DFT results

Q: What does PBEsol give for the (130) surface of ScTi₅N₄ in #70?
A: The γ_surf is 1.80 J/m2.

Q: What does r2SCAN+rVV10 give for the (1̄12) surface of C₁₂As₄N₁₂BrF₃₁ in #1?
A: The γ_surf is 0.12 J/m2.

Q: What does r2SCAN+rVV10 give for the (021) surface of Mg₃N₆Te₂ in #12?
A: The γ_surf is 1.48 J/m2.

Q: What does r²SCAN give for the (104) surface of LaHf2Ir2 in I4/mmm?
A: The γ_surf is 1.65 J/m2.

Task: estimate the r2SCAN+rVV10 result for the (110) surface of CsGaSe₂-mC64.
Answer: γ_surf 0.40 J/m2

Q: What does LDA give for the (100) surface of Zr₂ZnN in #12?
A: The γ_surf is 1.59 J/m2.

Q: What does r²SCAN give for the (0001) surface of CuSbTe in #164?
A: The γ_surf is 0.30 J/m2.

Task: estimate the r²SCAN result for the (110) surface of CuSi2N3 in Cmc21.
Answer: γ_surf 1.71 J/m2

Q: What does r2SCAN+rVV10 give for the (110) surface of MgIn₂SnN₄ in #7 (remark: may be polar)?
A: The γ_surf is 1.75 J/m2.

Task: estimate the r²SCAN result for the (010) surface of VRu₃Ir₂ in #63.
Answer: γ_surf 2.95 J/m2

Task: estimate the r²SCAN result for the (10-10) surface of Re3Co in P63/mmc.
Answer: γ_surf 2.96 J/m2

Q: What does r2SCAN+rVV10 give for the (011) surface of Ta₂FeCoGeSb in #24 (no spin)?
A: The γ_surf is 2.71 J/m2.

Task: estimate the r²SCAN result for the (131̄) surface of Sr₃₂PbGe₇N₃₂ in #5.
Answer: γ_surf 0.79 J/m2

Task: estimate the r²SCAN result for the (100) surface of NaSr₇Ir₄Ta₄O₂₄ in #1.
Answer: γ_surf 1.36 J/m2

Task: estimate the r2SCAN+rVV10 result for the (100) surface of Se2O5 in P21/c.
Answer: γ_surf 0.13 J/m2

Q: What does r²SCAN give for the (0001) surface of AlTaN₂ in #194?
A: The γ_surf is 3.09 J/m2.

Q: What does r²SCAN give for the (101̄3) surface of Ca₂₃HgSb₈(BO₃)₈ in #156 (remark: may be polar)?
A: The γ_surf is 0.89 J/m2.

Task: estimate the r²SCAN result for the (101̄) surface of TiSi₈N₁₂ in #11.
Answer: γ_surf 2.21 J/m2

Q: What does r²SCAN give for the (0001) surface of Ni10Pt9H2 in R-3m?
A: The γ_surf is 1.12 J/m2.

Task: estimate the r²SCAN result for the (010) surface of NaAgAl₂O₄ in #7.
Answer: γ_surf 1.28 J/m2

Task: estimate the r2SCAN+rVV10 result for the (001) surface of Sr₅As₂Te₂ in #63.
Answer: γ_surf 0.58 J/m2

Q: What does r²SCAN give for the (130) surface of TbNiGa₄ in #63 (no spin)?
A: The γ_surf is 1.21 J/m2.

Task: estimate the r²SCAN result for the (010) surface of TiAl2Ge in Cmcm.
Answer: γ_surf 0.97 J/m2

Q: What does r²SCAN give for the (011) surface of SrLuCuS₃ in #63?
A: The γ_surf is 0.59 J/m2.